1. gamma-Nb4N3 [I4/mmm], Cr substituting for Nb (5-fold site), 1 in 20: r2SCAN DOS near E$_F$ (about ±0.4 eV) 0.377 states/eV per atom, spin polarization around the Fermi energy -1.02 %, net spin magnetisation per cell 2.239 Bohr magnetons, largest on-site spin moment 2.475 Bohr magnetons
2. VPt3 [Pm-3m], Mg substituting for Pt, 16.7% Mg: WC DOS near E$_F$ (about ±0.4 eV) 0.927 states/eV per atom, spin polarization around the Fermi energy 71.48 %, net spin magnetisation per cell 4.031 Bohr magnetons, largest on-site spin moment 1.786 Bohr magnetons
3. ZrNb2C3 [Immm]: r2SCAN DOS near E$_F$ (about ±0.4 eV) 0.304 states/eV per atom
4. W$_4$V$_5$ [I4/mmm], Mn-on-vanadium substitution (8-fold site), 1-in-15 replacement: MVS DOS near E$_F$ (about ±0.4 eV) 0.899 states/eV per atom
5. La2Ir4CuSi3 [P-4m2], neutral O interstitial, 30-atom cell: HSE06 DOS near E$_F$ (about ±0.4 eV) 0.353 states/eV per atom
6. FeW7B4 [C2/m], close pair: r2SCAN+rVV10 DOS near E$_F$ (about ±0.4 eV) 0.454 states/eV per atom, spin polarization around the Fermi energy -12.21 %, net spin magnetisation per cell 4.805 Bohr magnetons, largest on-site spin moment 2.587 Bohr magnetons
7. Ir$_3$CoFe$_2$Ti$_6$ [I4mm]: r2SCAN+rVV10 DOS near E$_F$ (about ±0.4 eV) 0.610 states/eV per atom, spin polarization around the Fermi energy 35.70 %, largest on-site spin moment 1.792 Bohr magnetons
8. Hf2V3Fe [R-3m], Ta substituting for Hf, 1 in 8: LAK DOS near E$_F$ (about ±0.4 eV) 0.877 states/eV per atom
9. beta′-Mg$_9$Si$_5$, Pb-on-Mg substitution (4-fold site), 1-in-18 replacement: HSE06 DOS near E$_F$ (about ±0.4 eV) 0.106 states/eV per atom
10. alpha-yttrium, Zr on a lattice site, 1-in-36 replacement: PBEsol DOS near E$_F$ (about ±0.4 eV) 1.625 states/eV per atom
11. Ag$_2$Pd$_5$Te [I4mm], neutral vacant Ag site, 32-atom supercell: r2SCAN DOS near E$_F$ (about ±0.4 eV) 0.440 states/eV per atom
12. Ba2Sr3InGa5 [P-6m2], Y substituting for Sr (14-fold site), 1 in 12: r2SCAN+SOC DOS near E$_F$ (about ±0.4 eV) 0.543 states/eV per atom